Simulation summary

* SrMg2NiF8 (P2/m): DFT-PBEsol magnetic moment 0.2 μ_B/atom
* FeSnNi6 (P4/mmm): WC magnetic moment 0.6 μ_B/atom
* Sr2FeZnO6 (Fm-3m): DFT (LDA) magnetic moment 0.4 μ_B/atom
* CoNi3 (I4/mmm): r2SCAN-L magnetic moment 0.9 μ_B/atom; vs experiment: CoNi3 (Fm-3m): saturation moment per atom 0.9 μB (extrapolated to 0 K and infinite field, magnetic induction)
* WMn2B4 (Immm), +4.5% biaxial strain in the (010) plane: MS-PBEl magnetic moment 0.6 μ_B/atom
* La2FeAlO6 (C2/m), +3% biaxial strain in the (001) plane: r2SCAN0 magnetic moment 0.5 μ_B/atom
* MoPt3 (Pm-3m): DFT-HSE06 magnetic moment 0.6 μ_B/atom
* Mn4FeAl5 (P4/mmm): MN15-L (remark: doubtful) magnetic moment 0.2 μ_B/atom